Simulation summary

lithium-doped Cu₂O with a dopant concentration of 10^20.5 cm⁻³, grown at 1100 °C and anion share 0.55 by our DFT code (r2SCAN) => base-10 logarithm of the compensating charge per cubic centimeter 17.31
WS₂ doped to 10^19.7 cm⁻³ with tantalum, grown at 675 °C in 10^−0.5 bar of hydrogen with the anion chemical potential a fraction 0.6 of the way from the anion-poor to the anion-rich limit, and subsequently annealed at 650 °C by VASP (PBEsol with hybrid band edges) (remark: hydrogen from H2 or its compound with the anion, whichever gives it the lower chemical potential; an upper limit) => base-10 logarithm of the compensating charge per cubic centimeter 12
beryllium-doped GaAs with a dopant concentration of 10^17.9 cm⁻³, grown at 600 °C and anion share 0.5 by VASP (PBEsol) (remark: an upper limit) => base-10 logarithm of the compensating charge per cubic centimeter 12
sodium-doped SnS with a dopant concentration of 10^18.25 cm⁻³, grown at 300 °C and anion share 1 by VASP (PBEsol with hybrid band edges) (remark: an upper limit) => base-10 logarithm of the compensating charge per cubic centimeter 12
Ga-doped Ge (10^18 cm⁻³) grown at 800 °C by VASP (PBEsol with hybrid band edges) (remark: an upper limit) => base-10 logarithm of the compensating charge per cubic centimeter 12
tantalum-doped WSe₂ with a dopant concentration of 10^20.54 cm⁻³, grown at 1100 °C and anion share 0.6 by VASP (PBEsol with hybrid band edges) (remark: an upper limit) => base-10 logarithm of the compensating charge per cubic centimeter 12
4H polytype of SiC containing 10^17.5 Al dopant atoms/cm³ after 1200 °C growth in a 10^−1 bar hydrogen ambient with anion share 1 followed by annealing at 1200 °C by VASP (PBEsol) (remark: hydrogen from H2 or its compound with the anion, whichever gives it the lower chemical potential; an upper limit) => base-10 logarithm of the compensating charge per cubic centimeter 12